Computed values

| formula | symmetry | theory | result |
|---|---|---|---|
| fresnoite-type V₃K₂O₈ | - | HSE06, on the structure from r2SCAN | optical dielectric constant 3.17 |
| Ca₂GeO₄ | Pnma, No. 62 | r²SCAN | optical dielectric constant 3.00; lowest Γ-point optical vibrational wavenumber 69 cm⁻¹; wavenumber of the highest vibrational mode at the Brillouin zone center with TO–LO splitting 810 cm⁻¹ |
| HfCaN₂ | R-3m, No. 166 | r²SCAN | optical dielectric constant 8.10; lowest Γ-point optical vibrational wavenumber 127 cm⁻¹; wavenumber of the highest vibrational mode at the Brillouin zone center with TO–LO splitting 633 cm⁻¹ |
| ZrY₂O₅ | Pnma, No. 62 | r²SCAN | optical dielectric constant 4.67; lowest Γ-point optical vibrational wavenumber 76 cm⁻¹; wavenumber of the highest vibrational mode at the Brillouin zone center with TO–LO splitting 674 cm⁻¹ |
| Gd3FeO6 | Cmc21 | HSE06, on the structure from r2SCAN | optical dielectric constant 4.07 |
| Ga₂Si₂O₇ | C2/c, No. 15 | r²SCAN | optical dielectric constant 2.99; lowest Γ-point optical vibrational wavenumber 123 cm⁻¹; wavenumber of the highest vibrational mode at the Brillouin zone center with TO–LO splitting 1168 cm⁻¹ |
| AlTaO4 | Pbcn | r²SCAN | optical dielectric constant 4.50; lowest Γ-point optical vibrational wavenumber 89 cm⁻¹; wavenumber of the highest vibrational mode at the Brillouin zone center with TO–LO splitting 869 cm⁻¹ |
| MgSr₂TeO₆ | C2/m, No. 12 | HSE | optical dielectric constant 3.35; lowest Γ-point optical vibrational wavenumber 45 cm⁻¹; wavenumber of the highest vibrational mode at the Brillouin zone center with TO–LO splitting 787 cm⁻¹ |
| willemite-type Zn₂GeO₄ | - | HSE | optical dielectric constant 3.04; lowest Γ-point optical vibrational wavenumber 68 cm⁻¹; wavenumber of the highest vibrational mode at the Brillouin zone center with TO–LO splitting 824 cm⁻¹ |
| BaHgO2 | R-3m | r²SCAN | optical dielectric constant 3.43; lowest Γ-point optical vibrational wavenumber 77 cm⁻¹; wavenumber of the highest vibrational mode at the Brillouin zone center with TO–LO splitting 706 cm⁻¹ |
| AuBiO₂ | C2/c, No. 15 | r²SCAN | optical dielectric constant 6.44; lowest Γ-point optical vibrational wavenumber 48 cm⁻¹; wavenumber of the highest vibrational mode at the Brillouin zone center with TO–LO splitting 636 cm⁻¹ |
| BaGeTeO6 | P-6c2 | r²SCAN | optical dielectric constant 3.26; lowest Γ-point optical vibrational wavenumber 55 cm⁻¹; wavenumber of the highest vibrational mode at the Brillouin zone center with TO–LO splitting 734 cm⁻¹ |
| MoBi₆O₁₂ | R-3, No. 148 | r²SCAN | optical dielectric constant 6.58; lowest Γ-point optical vibrational wavenumber 57 cm⁻¹; wavenumber of the highest vibrational mode at the Brillouin zone center with TO–LO splitting 771 cm⁻¹ |
| beta-SnLi₂O₃ | - | r²SCAN | optical dielectric constant 3.41; lowest Γ-point optical vibrational wavenumber 63 cm⁻¹; wavenumber of the highest vibrational mode at the Brillouin zone center with TO–LO splitting 682 cm⁻¹ |
| Bi₂BaO₄ | C2/m, No. 12 | r²SCAN | optical dielectric constant 4.69 |
| lakargiite (ZrCaO₃) | - | r²SCAN | optical dielectric constant 4.26; lowest Γ-point optical vibrational wavenumber 91 cm⁻¹; wavenumber of the highest vibrational mode at the Brillouin zone center with TO–LO splitting 770 cm⁻¹ |